First-principles data

SiO₂ (amorphous, low density), one triplet O2 molecule, at the migration bottleneck of one glass model, centred 3.19 Å from the nearest atom before gas insertion, tightest contact 3.19 Å from guest O to host O by transition-state theory on r²SCAN+rVV10 (remark: not checked against measurements; the glass is a bond-switching model; the search can miss sites where the gas takes an electron or reacts; what the saddle joins is unconfirmed; the top is approximate, as no saddle converged; uncertain by an order of magnitude or more; a real film may be far more permeable) => log10 P at 25 °C for that cell (dilute-gas permeability P in mol/(m·s·Pa)) -10.8, log10 P at 200 °C for that cell (dilute-gas permeability P in mol/(m·s·Pa)) -11.5, log10 P at 400 °C for that cell (dilute-gas permeability P in mol/(m·s·Pa)) -11.8, log10 P at 900 °C for that cell (dilute-gas permeability P in mol/(m·s·Pa)) -11.9
porous organosilicate glass (SiCOH) with a CH3:Si ratio of 2:3 (Si₂₇C₁₈O₄₅H₅₄ model), one NH3 molecule by transition-state theory on r²SCAN on r²SCAN+rVV10 geometries (remark: not checked against measurements; the glass is a bond-switching model; uncertain by an order of magnitude or more; a real film may be far more permeable; in some cells what the saddle joins is unconfirmed, or one of the path's saddles is unconfirmed, so the barrier may be too low, or a lower path may be missing, or the top is approximate, as no saddle converged) => log10 of the permeability coefficient in mol/(m·s·Pa) at infinite dilution and 25 °C, median over 5 simulation cells -13.1, log10 of the permeability coefficient in mol/(m·s·Pa) at infinite dilution and 200 °C, median over 5 simulation cells -13.4, log10 of the permeability coefficient in mol/(m·s·Pa) at infinite dilution and 400 °C, median over 5 simulation cells -13.4
H-free amorphous silicon oxycarbide with 9 at.% C (Si₄₂C₁₀O₆₄ model), one CO molecule, one cell's bottleneck, ring atoms: 12 Si + 1 C + 11 O, center to nearest atom of undisturbed glass: 2.84 Å, shortest contact: C–O 2.85 Å by transition-state theory on r²SCAN+rVV10 (remark: not checked against measurements; the glass is a bond-switching model; for the intact gas, which may also react with the glass; uncertain by an order of magnitude or more; a real film may be far more permeable) => log10 P at 25 °C for that cell (dilute-gas permeability P in mol/(m·s·Pa)) -13.0, log10 P at 200 °C for that cell (dilute-gas permeability P in mol/(m·s·Pa)) -13.6, log10 P at 400 °C for that cell (dilute-gas permeability P in mol/(m·s·Pa)) -13.8, log10 P at 900 °C for that cell (dilute-gas permeability P in mol/(m·s·Pa)) -13.9
amorphous-phase Si₄O₅N₂, one CH4 molecule, at one cell's limiting aperture, a ring window of 6 Si, 3 N and 3 O atoms, centered 1.97 Å from the closest atom of the undeformed glass, nearest contact H–O 1.89 Å by transition-state theory on r²SCAN+rVV10 (remark: not checked against measurements; a learned potential made the glass; uncertain by an order of magnitude or more; a real film may be far more permeable) => log10 P at 25 °C for that cell (dilute-gas permeability P in mol/(m·s·Pa)) -57.0, log10 P at 200 °C for that cell (dilute-gas permeability P in mol/(m·s·Pa)) -41.6, log10 P at 400 °C for that cell (dilute-gas permeability P in mol/(m·s·Pa)) -33.7, log10 P at 900 °C for that cell (dilute-gas permeability P in mol/(m·s·Pa)) -25.6